{"compound": "SrPd2Ge", "space_group": "R-3m", "method": "DFT-r2SCAN", "E_f [eV per atom]": -0.69}
{"compound": "Zr2Cr4Al3C3 i-MAX phase", "method": "DFT-r2SCAN", "remark": "metallic, and in good metals electrons carry most of the heat", "B/G": 1.15, "longitudinal speed of sound [km s⁻¹]": 7.66, "shear sound velocity [km s⁻¹]": 4.86, "average sound velocity [km s⁻¹]": 5.35, "Debye temperature TD [K]": 681, "minimal lattice thermal conductivity (k_min) [W/(m K)]": 1.8}
{"compound": "C30H36B2O4", "space_group": "P-1", "method": "r2SCAN+rVV10 shifted to the HSE06 gap", "static index of refraction (electronic only)": 1.76, "electronic contribution to the dielectric constant": 3.08, "index of refraction at 589 nm": 1.81, "birefringence Δn at long wavelengths": 0.344, "refractive-index anisotropy at 589 nm": 0.411, "Abbe value": 19}
{"compound": "Ni2Pt9Ag", "space_group": "P4/mmm", "method": "DFT-r2SCAN", "net magnetic moment μ [Bohr magnetons per atom]": 0.00}
{"compound": "Na2WS4", "space_group": "I-42m", "method": "r2SCAN+rVV10", "hull distance [meV atom⁻¹]": 37, "cohesive energy per atom [eV per atom]": 4.21, "crystallographic density Dx [g/cm³]": 3.33, "ΔEf with SOC [eV per atom]": -0.925}
{"compound": "ZnCoP2O7", "space_group": "P-1", "method": "r2SCAN+U", "bulk modulus B [GPa]": 80}
{"compound": "KNa3FeH6", "space_group": "R-3m", "method": "DFT-r2SCAN", "Fe–H nearest-neighbor distance [Å]": 1.65, "Na–H nearest-neighbor distance [Å]": 2.24, "K–H nearest-neighbor distance [Å]": 2.79}
{"compound": "La5IrGe2", "space_group": "Pnma", "method": "DFT-r2SCAN", "E_f [eV per atom]": -0.86}
{"compound": "K2MgZnP2", "space_group": "Ibam", "method": "DFT-r2SCAN", "E_f [eV per atom]": -0.67}
{"compound": "Ga2SeS2", "space_group": "Cc", "method": "DFT-r2SCAN", "me* at 7° from the ab-plane normal [m0]": 0.21, "effective mass of electrons along the crystallographic b axis [m0]": 0.29, "me* at 7° from a [m0]": 0.33}
{"compound": "PbIn2Br2Cl2", "space_group": "C2/m", "method": "r2SCAN+rVV10", "Cl quadrupolar coupling magnitude [MHz]": 10.2, "highest Cl NQR frequency [MHz]": 5.32}
{"compound": "Rh2MnAl", "space_group": "Fm-3m", "method": "DFT-r2SCAN", "bulk modulus B [GPa]": 198}
{"compound": "TlGdSeS", "space_group": "R3m", "method": "r2SCAN+rVV10", "electron eff. mass (ab plane) [m0]": 1.6, "electron m* (∥ c) [m0]": 1.3}
{"compound": "Hf2MnAg", "space_group": "P4/mmm", "method": "DFT-r2SCAN", "E_f [eV per atom]": -0.03}
{"compound": "Sc4IrZnGa2", "space_group": "R-3m", "system": "193Ir Mössbauer spectrum", "method": "DFT-r2SCAN", "δ(Ir) relative to metallic Ir [mm/s]": 1.73}
{"compound": "Sc4CoRh2Pd", "space_group": "R-3m", "method": "DFT-r2SCAN", "Sc–Co nearest-neighbor distance [Å]": 2.74, "Sc–Rh nearest-neighbor distance [Å]": 2.74, "Sc–Pd nearest-neighbor distance [Å]": 2.81}
{"compound": "Sc12C5N", "space_group": "C2/m", "method": "DFT-r2SCAN", "C44 [GPa]": 14.2, "C55 [GPa]": 14.5, "C66 [GPa]": 78.0, "C15 [GPa]": 12.0, "C25 [GPa]": -11.9, "C35 [GPa]": 0.0}
{"compound": "Mg3Ir3CuGa2", "space_group": "P-62m", "method": "DFT-r2SCAN", "reflectivity (450 nm) [%]": 45, "reflectivity (550 nm) [%]": 51, "reflectivity (633 nm) [%]": 56, "reflectivity (650 nm) [%]": 56}
{"compound": "Na2TlCdF8", "space_group": "Pmmm", "method": "DFT-r2SCAN", "zz component of the Na electric-field-gradient tensor in its principal axis system [×10²¹ V/m²]": -0.30, "sodium electric field gradient (EFG) asymmetry parameter": 0.45, "Na quadrupolar coupling magnitude [MHz]": 0.744, "highest Na NQR frequency [MHz]": 0.384, "zz component of the Tl electric-field-gradient tensor in its principal axis system [×10²¹ V/m²]": -3.11, "thallium electric field gradient (EFG) asymmetry parameter": 0.16}
{"compound": "CaCo2Mn4O12", "space_group": "P1", "method": "r2SCAN+U+rVV10", "magnetic transition temperature (MFA) [K]": 39, "ΘCW [K]": 39}
{"compound": "Cs4RbCuSb2", "space_group": "R-3m", "method": "r2SCAN+rVV10", "effective hole mass parallel to the ab plane [m0]": 1.3, "c-axis hole effective mass [m0]": 1.1}
{"compound": "La2Co3RuP4", "space_group": "P-4m2", "method": "DFT-r2SCAN", "net magnetic moment μ [Bohr magnetons per atom]": 0.00}
{"compound": "C17H13N3O", "space_group": "P-1", "method": "r2SCAN+rVV10", "mean atomic volume [Å3/atom]": 9.7}
{"compound": "ordered W1.5Mo1.5B2", "space_group": "Amm2", "method": "DFT-r2SCAN", "small-sphere absorption in water over the 400–700 nm range [μm²/μm³]": 15, "small-sphere absorption in water over the 700–1350 nm range [μm²/μm³]": 3.3}